Computed values

## PbFCl-type CaHBr(001)/rhombohedral La₄Ti₃O₁₂(101̄4) junction
r2SCAN+rVV10 results
W_sep: 0.454 J/m²
shortest film–substrate distance: 2.39 Å
interface dipole potential: 1.15 eV

## hexagonal InN(101̄0) covered by trigonal Ta₂C(101̄0), lattice match 2
r2SCAN+rVV10 with HSE06 band edges results
remark: this method failed a lab check: a barrier's change between two metals on one substrate
n-type barrier height: -0.734 eV
p-type barrier height: 1.42 eV

## Fm-3m SrO(100) on Pbca ZnAs(100)
r2SCAN+rVV10 results
W_sep: 0.444 J/m²
shortest film–substrate distance: 1.96 Å
interface dipole potential: -2.23 eV

## TaTi₃O (Pm3̄m)
r²SCAN results
shear modulus G: 84 GPa
elastic modulus: 217 GPa

## Cmcm HfGe2(001) on P21/c BaO2H2(10-1)
r2SCAN+rVV10 with HSE06 band edges results
remark: this method failed a lab check: a barrier's change between two metals on one substrate
n-type barrier height: 2.59 eV
p-type barrier height: 3.88 eV

## cubic BAs(110) covered by fcc Cu(110), lattice match 3
r2SCAN+rVV10 with HSE06 band edges results
remark: this method failed a lab check: a barrier's change between two metals on one substrate
n-type barrier height: 1.34 eV
p-type barrier height: 0.411 eV

## 4H SiC(0001)B covered by rhombohedral Ti₅Al₂C₃(0001), lattice match 2
r2SCAN+rVV10 with HSE06 band edges results
remark: this method failed a lab check: a barrier's change between two metals on one substrate
n-type barrier height: 0.699 eV
p-type barrier height: 2.44 eV

## In₀.₆₈₇₅Al₀.₃₁₂₅As/In₀.₁₈₇₅Ga₀.₈₁₂₅Sb interface on In₀.₇₅Al₀.₂₅As(001)
HSE06 + spin-orbit coupling results
conduction-band offset (In₀.₁₈₇₅Ga₀.₈₁₂₅Sb minus In₀.₆₈₇₅Al₀.₃₁₂₅As): 0.502 eV
valence-band offset (In₀.₆₈₇₅Al₀.₃₁₂₅As minus In₀.₁₈₇₅Ga₀.₈₁₂₅Sb): -0.938 eV
theoretical band gap Eg of In₀.₆₈₇₅Al₀.₃₁₂₅As: 0.938 eV
theoretical band gap Eg of In₀.₁₈₇₅Ga₀.₈₁₂₅Sb: 0.502 eV